Computed values

K3AcU2O9 in P-3m1 | r2SCAN meta-GGA | field gradient Vzz (Ac): -17.6 ×10²¹ V/m² | field gradient's asymmetry (Ac): 0.00 | field gradient Vzz (U): 12.6 ×10²¹ V/m² | field gradient's asymmetry (U): 0.00
Al2 Li2 Se1 Te3 in C2 | r²SCAN+rVV10 | nearest neighbours (Al–Se): 2.41 Å | nearest neighbours (Li–Se): 2.56 Å | nearest neighbours (Al–Te): 2.61 Å
ordered Hg$_{0.25}$Zn$_{0.75}$Se in Pmn2$_{1}$ | r²SCAN+rVV10 shifted to the HSE06 gap | calculated onset above band gap: 0.07 eV | onset of direct absorption at 10 per μm: 3.12 eV | direct absorption at 589 nm: 4.3 per μm | efficiency of an ideal solar cell 0.5 μm thick by direct absorption: 26.5 %
C$_{13}$H$_{19}$ClO$_{3}$ in P-1 | r²SCAN+rVV10 shifted to the HSE06 gap | onset of direct absorption at 1 per μm: 5.37 eV | calculated onset above band gap: 0.04 eV | onset of direct absorption at 10 per μm: 7.15 eV | direct absorption at 589 nm: 0.00 per μm | efficiency of an ideal solar cell 0.5 μm thick by direct absorption: 0.0 %
Al1 Mo1 Sb1 in I4mm | r2SCAN meta-GGA | interband ε2 (0.5 eV): 4.9 | interband ε2 (0.75 eV): 4.4 | interband ε2 (1 eV): 4.7 | interband ε2 (1.25 eV): 7.1 | interband ε2 (1.5 eV): 8.3 | interband ε2 (2 eV): 19
Ca1 Mn1 O4 Si1 in Pnma | r²SCAN+U | elastic constant (C44): 53.8 GPa | elastic constant (C55): 57.6 GPa | elastic constant (C66): 46.4 GPa
Pt3 S8 Te1 in R-3m | r²SCAN+rVV10 | calculated least direct gap: 0.36 eV | calculated band gap with spin-orbit coupling: 0.30 eV
Rb3K2AtO6 in C2/m | HSE06 hybrid DFT | calculated least direct gap: 2.62 eV | calculated band gap with spin-orbit coupling: 2.64 eV | calculated least direct gap with spin-orbit coupling: 2.66 eV
Eu1 Pd1 Zn1 in Pnma | r2SCAN meta-GGA | elastic constant (C44): 34.7 GPa | elastic constant (C55): 25.9 GPa | elastic constant (C66): 21.8 GPa
Ca3 Ce1 O12 V4 in Pm | r²SCAN+U | net moment: 0.04 μB/atom
Cr4 F12 Fe1 in Immm | HSE06 hybrid DFT | sizes of the largest moments within atomic spheres (Fe): 3.60 μB | sizes of the largest moments within atomic spheres (Cr): 2.80 μB
Zn3(PO4)2 in P-1 | r2SCAN meta-GGA | electrons per atom (filled shells, Zn 3d): 9.9 | band centre from the valence band top (filled shells, Zn 3d): -4.33 eV | electrons per atom (filled shells, P 3p): 1.0 | band centre from the valence band top (filled shells, P 3p): -5.45 eV | electrons per atom (filled shells, O 2p): 5.2 | band centre from the valence band top (filled shells, O 2p): -3.26 eV
Ga4 In2 Mg1 in Cmmm | r2SCAN meta-GGA | unscreened plasma energy of free electrons: 8.42 eV | least unscreened plasma energy over polarisations: 7.10 eV | lowest plasmon: 12.54 eV | plasmonic quality −ε1/ε2 at 633 nm: 1.7 | sunlight absorbed by an opaque piece: 13 % | daylight through a 10 nm film: 11 %
Ge1 Ru2 V1 in P4/mmm, Ru-99 Mossbauer data | r2SCAN meta-GGA | isomer shift against Ru metal (Ru): -0.38 mm/s | quadrupole coupling (Ru): -0.14 mm/s | field gradient Vzz (Ru): -1.79 ×10²¹ V/m² | field gradient's asymmetry (Ru): 0.69
RbNaV2O6 in C2/c | r2SCAN meta-GGA | nearest neighbours (V–O): 1.64 Å | nearest neighbours (Na–O): 2.37 Å | nearest neighbours (Rb–O): 2.81 Å
Pb2 Pt1 Rb1 in Cmcm | r2SCAN meta-GGA | field gradient Vzz (Rb): -4.43 ×10²¹ V/m² | field gradient's asymmetry (Rb): 0.73 | quadrupole coupling size (Rb): 14.3 MHz | highest NQR line (Rb): 7.75 MHz | field gradient Vzz (Pb): 7.26 ×10²¹ V/m² | field gradient's asymmetry (Pb): 0.42